Relaxed structures from a DFT study of WC (P-6m2); WC-type structure, under a constant hydrostatic pressure of 4 GPa, in tension along [2-1-10]

They can include metastable forms, forms that only their symmetry keeps from distorting, and reference structures, such as a clean host or a free molecule. Many lattices were held, and may come from another functional.

The crystal (WC), relaxed in r2SCAN with its tensile strain held at 1% and its other strains free, under a hydrostatic pressure of 4 GPa:
{"group": "Amm2", "cell": {"a": 2.824, "b": 2.931, "c": 5.01}, "sites": [["C", "2b", 0.5, 0, 0.6663], ["W", "2a", 0, 0, 0.0004]]}

The crystal (WC), relaxed in r2SCAN with its tensile strain held at 2.5% and its other strains free, under a hydrostatic pressure of 4 GPa:
{"group": "Amm2", "cell": {"a": 2.819, "b": 2.974, "c": 4.986}, "sites": [["C", "2b", 0.5, 0, 0.3344], ["W", "2a", 0, 0, 0.999]]}

The crystal (WC), relaxed in r2SCAN with its tensile strain held at 5% and its other strains free, under a hydrostatic pressure of 4 GPa:
{"group": "Amm2", "cell": {"a": 2.81, "b": 3.047, "c": 4.948}, "sites": [["C", "2b", 0.5, 0, 0.6648], ["W", "2a", 0, 0, 0.0019]]}

The crystal (WC), relaxed in r2SCAN with its tensile strain held at 7.5% and its other strains free, under a hydrostatic pressure of 4 GPa:
{"group": "Amm2", "cell": {"a": 2.802, "b": 3.119, "c": 4.912}, "sites": [["C", "2b", 0.5, 0, 0.6641], ["W", "2a", 0, 0, 0.0026]]}

The crystal (WC), relaxed in r2SCAN with its tensile strain held at 10% and its other strains free, under a hydrostatic pressure of 4 GPa:
{"group": "Amm2", "cell": {"a": 2.794, "b": 3.192, "c": 4.878}, "sites": [["C", "2b", 0.5, 0, 0.6636], ["W", "2a", 0, 0, 0.0031]]}

The crystal (WC), relaxed in r2SCAN with its tensile strain held at 12.5% and its other strains free, under a hydrostatic pressure of 4 GPa:
{"group": "Amm2", "cell": {"a": 2.786, "b": 3.264, "c": 4.838}, "sites": [["C", "2b", 0.5, 0, 0.3373], ["W", "2a", 0, 0, 0.996]]}

The crystal (WC), relaxed in r2SCAN with its tensile strain held at 15% and its other strains free, under a hydrostatic pressure of 4 GPa:
{"group": "Amm2", "cell": {"a": 2.778, "b": 3.337, "c": 4.792}, "sites": [["C", "2b", 0.5, 0, 0.6616], ["W", "2a", 0, 0, 0.005]]}

The crystal (WC), relaxed in r2SCAN with its tensile strain held at 17.5% and its other strains free, under a hydrostatic pressure of 4 GPa:
{"group": "Amm2", "cell": {"a": 2.772, "b": 3.409, "c": 4.749}, "sites": [["C", "2b", 0.5, 0, 0.6608], ["W", "2a", 0, 0, 0.0059]]}

The crystal (WC), relaxed in r2SCAN with its tensile strain held at 20% and its other strains free, under a hydrostatic pressure of 4 GPa:
{"group": "Amm2", "cell": {"a": 2.766, "b": 3.482, "c": 4.706}, "sites": [["C", "2b", 0.5, 0, 0.66], ["W", "2a", 0, 0, 0.0067]]}

The crystal (WC), relaxed in r2SCAN with its tensile strain held at 27.5% and its other strains free, under a hydrostatic pressure of 4 GPa:
{"group": "Amm2", "cell": {"a": 2.745, "b": 3.699, "c": 4.514}, "sites": [["C", "2b", 0.5, 0, 0.654], ["W", "2a", 0, 0, 0.0127]]}

The crystal (WC), relaxed in r2SCAN with its tensile strain held at 30% and its other strains free, under a hydrostatic pressure of 4 GPa:
{"group": "Amm2", "cell": {"a": 2.735, "b": 3.772, "c": 4.392}, "sites": [["C", "2b", 0.5, 0, 0.6479], ["W", "2a", 0, 0, 0.0188]]}

The crystal (WC), relaxed in r2SCAN with its tensile strain held at 25% and its other strains free, under a hydrostatic pressure of 4 GPa:
{"group": "Amm2", "cell": {"a": 2.752, "b": 3.627, "c": 4.581}, "sites": [["C", "2b", 0.5, 0, 0.3439], ["W", "2a", 0, 0, 0.9894]]}

The crystal (WC), relaxed in r2SCAN with its tensile strain held at 22.5% and its other strains free, under a hydrostatic pressure of 4 GPa:
{"group": "Amm2", "cell": {"a": 2.76, "b": 3.554, "c": 4.647}, "sites": [["C", "2b", 0.5, 0, 0.6582], ["W", "2a", 0, 0, 0.0084]]}

The crystal (WC), relaxed in PBEsol with its tensile strain held at 1% and its other strains free, under a hydrostatic pressure of 4 GPa:
{"group": "Amm2", "cell": {"a": 2.817, "b": 2.918, "c": 4.989}, "sites": [["C", "2b", 0.5, 0, 0.6662], ["W", "2a", 0, 0, 0.0005]]}

The crystal (WC), relaxed in PBEsol with its tensile strain held at 2.5% and its other strains free, under a hydrostatic pressure of 4 GPa:
{"group": "Amm2", "cell": {"a": 2.811, "b": 2.962, "c": 4.965}, "sites": [["C", "2b", 0.5, 0, 0.6654], ["W", "2a", 0, 0, 0.0012]]}

The crystal (WC), relaxed in PBEsol with its tensile strain held at 5% and its other strains free, under a hydrostatic pressure of 4 GPa:
{"group": "Amm2", "cell": {"a": 2.802, "b": 3.034, "c": 4.926}, "sites": [["C", "2b", 0.5, 0, 0.6644], ["W", "2a", 0, 0, 0.0023]]}

The crystal (WC), relaxed in PBEsol with its tensile strain held at 7.5% and its other strains free, under a hydrostatic pressure of 4 GPa:
{"group": "Amm2", "cell": {"a": 2.793, "b": 3.106, "c": 4.885}, "sites": [["C", "2b", 0.5, 0, 0.3365], ["W", "2a", 0, 0, 0.9969]]}

The crystal (WC), relaxed in PBEsol with its tensile strain held at 10% and its other strains free, under a hydrostatic pressure of 4 GPa:
{"group": "Amm2", "cell": {"a": 2.784, "b": 3.178, "c": 4.851}, "sites": [["C", "2b", 0.5, 0, 0.6627], ["W", "2a", 0, 0, 0.004]]}

The crystal (WC), relaxed in PBEsol with its tensile strain held at 12.5% and its other strains free, under a hydrostatic pressure of 4 GPa:
{"group": "Amm2", "cell": {"a": 2.775, "b": 3.25, "c": 4.81}, "sites": [["C", "2b", 0.5, 0, 0.6616], ["W", "2a", 0, 0, 0.005]]}

The crystal (WC), relaxed in PBEsol with its tensile strain held at 15% and its other strains free, under a hydrostatic pressure of 4 GPa:
{"group": "Amm2", "cell": {"a": 2.767, "b": 3.323, "c": 4.764}, "sites": [["C", "2b", 0.5, 0, 0.3394], ["W", "2a", 0, 0, 0.9939]]}

The crystal (WC), relaxed in PBEsol with its tensile strain held at 17.5% and its other strains free, under a hydrostatic pressure of 4 GPa:
{"group": "Amm2", "cell": {"a": 2.76, "b": 3.395, "c": 4.72}, "sites": [["C", "2b", 0.5, 0, 0.6594], ["W", "2a", 0, 0, 0.0073]]}

The crystal (WC), relaxed in PBEsol with its tensile strain held at 20% and its other strains free, under a hydrostatic pressure of 4 GPa:
{"group": "Amm2", "cell": {"a": 2.753, "b": 3.467, "c": 4.669}, "sites": [["C", "2b", 0.5, 0, 0.6581], ["W", "2a", 0, 0, 0.0086]]}

The crystal (WC), relaxed in PBEsol with its tensile strain held at 27.5% and its other strains free, under a hydrostatic pressure of 4 GPa:
{"group": "Amm2", "cell": {"a": 2.727, "b": 3.684, "c": 4.435}, "sites": [["C", "2b", 0.5, 0, 0.649], ["W", "2a", 0, 0, 0.0177]]}

The crystal (WC), relaxed in PBEsol with its tensile strain held at 22.5% and its other strains free, under a hydrostatic pressure of 4 GPa:
{"group": "Amm2", "cell": {"a": 2.744, "b": 3.539, "c": 4.604}, "sites": [["C", "2b", 0.5, 0, 0.6559], ["W", "2a", 0, 0, 0.0107]]}

The crystal (WC), relaxed in PBEsol with its tensile strain held at 26.25% and its other strains free, under a hydrostatic pressure of 4 GPa:
{"group": "Amm2", "cell": {"a": 2.73, "b": 3.648, "c": 4.486}, "sites": [["C", "2b", 0.5, 0, 0.6513], ["W", "2a", 0, 0, 0.0154]]}

The crystal (WC), relaxed in PBEsol with its tensile strain held at 23.78% and its other strains free, under a hydrostatic pressure of 4 GPa:
{"group": "Amm2", "cell": {"a": 2.74, "b": 3.576, "c": 4.569}, "sites": [["C", "2b", 0.5, 0, 0.6548], ["W", "2a", 0, 0, 0.0119]]}

The crystal (WC), relaxed in PBEsol with its tensile strain held at 25% and its other strains free, under a hydrostatic pressure of 4 GPa:
{"group": "Amm2", "cell": {"a": 2.736, "b": 3.612, "c": 4.529}, "sites": [["C", "2b", 0.5, 0, 0.6531], ["W", "2a", 0, 0, 0.0136]]}

The crystal (WC), relaxed in RPBE with its tensile strain held at 1% and its other strains free, under a hydrostatic pressure of 4 GPa:
{"group": "Amm2", "cell": {"a": 2.845, "b": 2.952, "c": 5.046}, "sites": [["C", "2b", 0.5, 0, 0.6662], ["W", "2a", 0, 0, 0.0004]]}

The crystal (WC), relaxed in RPBE with its tensile strain held at 2.5% and its other strains free, under a hydrostatic pressure of 4 GPa:
{"group": "Amm2", "cell": {"a": 2.84, "b": 2.995, "c": 5.023}, "sites": [["C", "2b", 0.5, 0, 0.6656], ["W", "2a", 0, 0, 0.0011]]}

The crystal (WC), relaxed in RPBE with its tensile strain held at 5% and its other strains free, under a hydrostatic pressure of 4 GPa:
{"group": "Amm2", "cell": {"a": 2.831, "b": 3.068, "c": 4.984}, "sites": [["C", "2b", 0.5, 0, 0.3354], ["W", "2a", 0, 0, 0.998]]}

The crystal (WC), relaxed in RPBE with its tensile strain held at 7.5% and its other strains free, under a hydrostatic pressure of 4 GPa:
{"group": "Amm2", "cell": {"a": 2.822, "b": 3.141, "c": 4.947}, "sites": [["C", "2b", 0.5, 0, 0.6639], ["W", "2a", 0, 0, 0.0028]]}

The crystal (WC), relaxed in RPBE with its tensile strain held at 10% and its other strains free, under a hydrostatic pressure of 4 GPa:
{"group": "Amm2", "cell": {"a": 2.814, "b": 3.215, "c": 4.911}, "sites": [["C", "2b", 0.5, 0, 0.3367], ["W", "2a", 0, 0, 0.9966]]}

The crystal (WC), relaxed in RPBE with its tensile strain held at 12.5% and its other strains free, under a hydrostatic pressure of 4 GPa:
{"group": "Amm2", "cell": {"a": 2.806, "b": 3.288, "c": 4.872}, "sites": [["C", "2b", 0.5, 0, 0.6623], ["W", "2a", 0, 0, 0.0043]]}

The crystal (WC), relaxed in RPBE with its tensile strain held at 15% and its other strains free, under a hydrostatic pressure of 4 GPa:
{"group": "Amm2", "cell": {"a": 2.798, "b": 3.361, "c": 4.826}, "sites": [["C", "2b", 0.5, 0, 0.6614], ["W", "2a", 0, 0, 0.0053]]}

The crystal (WC), relaxed in RPBE with its tensile strain held at 17.5% and its other strains free, under a hydrostatic pressure of 4 GPa:
{"group": "Amm2", "cell": {"a": 2.792, "b": 3.434, "c": 4.783}, "sites": [["C", "2b", 0.5, 0, 0.6605], ["W", "2a", 0, 0, 0.0062]]}

The crystal (WC), relaxed in RPBE with its tensile strain held at 20% and its other strains free, under a hydrostatic pressure of 4 GPa:
{"group": "Amm2", "cell": {"a": 2.786, "b": 3.507, "c": 4.737}, "sites": [["C", "2b", 0.5, 0, 0.6595], ["W", "2a", 0, 0, 0.0072]]}

The crystal (WC), relaxed in RPBE with its tensile strain held at 27.5% and its other strains free, under a hydrostatic pressure of 4 GPa:
{"group": "Amm2", "cell": {"a": 2.764, "b": 3.726, "c": 4.542}, "sites": [["C", "2b", 0.5, 0, 0.3468], ["W", "2a", 0, 0, 0.9866]]}

The crystal (WC), relaxed in RPBE with its tensile strain held at 30% and its other strains free, under a hydrostatic pressure of 4 GPa:
{"group": "Amm2", "cell": {"a": 2.755, "b": 3.799, "c": 4.42}, "sites": [["C", "2b", 0.5, 0, 0.6473], ["W", "2a", 0, 0, 0.0194]]}

The crystal (WC), relaxed in RPBE with its tensile strain held at 25% and its other strains free, under a hydrostatic pressure of 4 GPa:
{"group": "Amm2", "cell": {"a": 2.771, "b": 3.653, "c": 4.611}, "sites": [["C", "2b", 0.5, 0, 0.6556], ["W", "2a", 0, 0, 0.0111]]}

The crystal (WC), relaxed in RPBE with its tensile strain held at 22.5% and its other strains free, under a hydrostatic pressure of 4 GPa:
{"group": "Amm2", "cell": {"a": 2.779, "b": 3.58, "c": 4.677}, "sites": [["C", "2b", 0.5, 0, 0.3423], ["W", "2a", 0, 0, 0.991]]}
